Calculated properties

IrGe2 (Fm-3m) by BEEF-vdW => bulk modulus 129 GPa
WTaSi4C6 (P3m1) by SevenNet-0 (machine-learned potential) => bulk modulus 209 GPa
alpha-NbO2 (I41/a) by r2SCAN meta-GGA => bulk modulus 238 GPa [measured: bulk modulus = 235 GPa]
AlPGeS (P3m1), fixed AlPSiS cell by rev-vdW-DF2 => bulk modulus 43 GPa
Hf3RhNi2Al3 (P-62m) by MACE-MPA-0 (machine-learned potential) => bulk modulus 153 GPa
ZnSc2O (R-3m) by r2SCAN meta-GGA => bulk modulus 110 GPa
β-MoGe2 (I4/mmm) by GGA-PBEsol => bulk modulus 180 GPa
ZrRu7 (Fm-3m) by GFN1-xTB (tight binding) => bulk modulus 164 GPa
CaCuBi (P4/nmm) by PET-OMat-S (machine-learned potential) => bulk modulus 44 GPa
HfMnRhGe (F-43m) by BLYP (remark: doubtful: differences from other cells or methods may come from unequal k-meshes, smearings or other settings) => bulk modulus 164 GPa
K3TeO3F3 (R3) by SevenNet-l3i5 (machine-learned potential) => bulk modulus 30 GPa
Zr2BC (Cmcm) by PET-OMat-S (machine-learned potential) => bulk modulus 184 GPa
BaSr3Mg4Bi4S2 (Amm2) by SevenNet-l3i5 (machine-learned potential) => bulk modulus 43 GPa
Rh2CoAl3 (P4/mmm) by r2SCAN meta-GGA => bulk modulus 205 GPa
Mg2Zn2SeTe3 (P-4m2) by GGA-PBEsol => bulk modulus 45 GPa
Ca3Ga (P4/mmm) by r2SCAN meta-GGA => bulk modulus 25 GPa
V2CrMn (Fm-3m) by rev-vdW-DF2 => bulk modulus 244 GPa
BaZnGe2O6 (R-3), fixed SrZnGe2O6 cell by MACE-MPA-0 (machine-learned potential) => bulk modulus 144 GPa
Co2Cu2Ni3 (R3m) by SevenNet-l3i5 (machine-learned potential) => bulk modulus 206 GPa
TiVO4 (Pmc21), fixed NbVO4 cell by GGA-PBEsol => bulk modulus 69 GPa
V2CrCu (P4/mmm) by HISS => bulk modulus 226 GPa
HfFe4Ag (F-43m) by r2SCAN meta-GGA => bulk modulus 152 GPa
MnTiF6 (Fm-3m) by GGA-PBEsol => bulk modulus 82 GPa
LiNbPt2 (P4/mmm) by MACE-MPA-0 (machine-learned potential) => bulk modulus 130 GPa